DFT results

According to DFT (PBEsol), ordered Na$_{0.5}$Li$_{0.5}$Si$_{2}$N$_{3}$ in Cm, #8 has a mean interatomic distance between sodium and its 5 nearest neighbouring atoms of 2.405 Å and a mean interatomic distance between lithium and its 5 nearest neighbouring atoms of 2.341 Å.
According to DFT (PBEsol), ordered K$_{0.5}$Na$_{1.5}$BaSnO$_{4}$ in P1, #1 has a mean interatomic distance between sodium and its 5 nearest neighbouring atoms of 2.456 Å.
At the DFT (PBE) level, W$_{2}$CuLiNaO$_{8}$ in P1, #1 shows a mean interatomic distance between sodium and its 5 nearest neighbouring atoms of 2.249 Å.